- Y$_3$PtZn$_3$ (space group Imm2): DFT (r2SCAN) states at Fermi level with spin-orbit coupling 0.74 per eV per atom, cohesive energy with spin-orbit coupling 3.75 eV/atom
- Ni$_8$IrPt$_2$ (space group P$\bar{1}$): DFT (r2SCAN) states at Fermi level with spin-orbit coupling 1.04 per eV per atom, cohesive energy with spin-orbit coupling 4.88 eV/atom